Formula, Space group, System, Method, Remark, Surface energy [J/m²]
In3AsTe3, "Cm, monoclinic", (010) face, r2SCAN, -, 0.4
MoPt2-type WPt2, -, (101) face, PBEsol, -, 2.4
K2ZnSiSe4, I-42m, (301) surface, r2SCAN, -, 0.3
LiSc2(SH)S3, Pm, (11-1) surface, r2SCAN, -, 0.5
Mn3H13P7O17, "P1, triclinic", (001) face, r2SCAN+U+rVV10, -, 0.0
CaCdBe2F8, I-4m2, (310) surface, r2SCAN, -, 0.6
KTaO3, Pm-3m, (210) surface, r2SCAN+rVV10, -, 1.4
russellite BWO, -, (131) face, r2SCAN, may be polar, 1.1
tetragonal lanthanum oxyfluoride, -, (001) face, r2SCAN, -, 0.9
CuZnGaSe3, Cm, (100) surface, r2SCAN, may be polar, 0.5
La3Cu2Sb4, "I-42d, tetragonal", (312) face, r2SCAN, -, 0.9
Mg2SnI6, "R3m, rhombohedral", (01-15) face, r2SCAN+rVV10, -, 0.1
TiCdAl2As4, "I-4, tetragonal", (103) face, r2SCAN, may be polar, 0.9
Y2RuIr, Fm-3m, (110) surface, r2SCAN, -, 1.8
Sc5AgIn2, "Cmmm, orthorhombic", (110) face, r2SCAN, -, 1.3
Lu2Os, I4/mmm, (001) surface, r2SCAN, -, 0.8